| Compound | Space group | System | Theory | Result |
|---|---|---|---|---|
| K<sub>2</sub>MgNiF<sub>6</sub> | Fm-3m, no. 225 | - | r²SCAN+U | maximum local magnetic moment 1.76 Bohr magnetons; magnetic polarization J 0.00 T; energy by which FM order is favored over the best competing order -0.8 meV per magnetic atom |
| La<sub>2</sub>Zr<sub>3</sub>O<sub>9</sub> | C2/m, no. 12 | - | G0W0 from r²SCAN | calculated G₀W₀ quasiparticle band gap 5.31 eV |
| La<sub>8</sub>V<sub>7</sub>MoO<sub>32</sub> (-111) | P1, no. 1 | - | DFT (r2SCAN) | surface energy per unit area 0.55 J/m^2 |
| ordered Mg<sub>0.75</sub>Cd<sub>0.25</sub>O | Pmn2<sub>1</sub>, no. 31 | point defect V<sub>O</sub><sup>0</sup> | hybrid DFT (HSE06) | total magnetic moment change ΔM upon vacancy formation 0.00 Bohr magnetons |